Calculated properties

Formula; Space group; Case; Method; Remark; Largest spin moment on one atom [μB]
monoclinic Cl6 Mg1 Mn2; C2/m, no. 12; -; r2SCAN; not the ground state; 4.567
tetragonal As1 Mn1 O8 Y2 (100); I-4m2, no. 119; 3.5 Å thick layer; PBEsol; -; 1.436
cubic F6 Mn1 Ti1; Fm-3m, no. 225; -; r2SCAN; -; 4.404
CoC4N2H4Cl2; -; nanosheet; LDA; -; 2.496
triclinic Cu1 Mg2 O6 Te1; P1, no. 1; neutral Mg vacancy (6-fold site), 30-atom host supercell; PBEsol+U; -; 0.788
Li2MgSi; F-43m; neutral Li vacancy (next to 4 Li and 4 Mg), 64-atom cell; LDA; -; 0.020
trigonal Ba3 Fe2 Mg1 O9; P-3m1, no. 164; -; r2SCAN; -; 2.369
CsRbGd2Se4; P2/m; -; MS-PBEl; -; 6.836
trigonal F6 K1 Li1 Rh1 (11-20); P312, no. 149; 7.8 Å thick layer; HSE06; -; 0.579
TiPt4Se5Te5; P3m1; neutral Te vacancy (site 3 of 5), 45-atom cell; HISS; -; 0.090
monoclinic Cs2 K2 O4 Os1 (010); C2/m, no. 12; 6.4 Å thick layer; r²SCAN+D3(BJ); -; 0.875
monoclinic Co1 Cu4 S7 Si2; C2, no. 5; -; r²SCANh; not the ground state; 2.456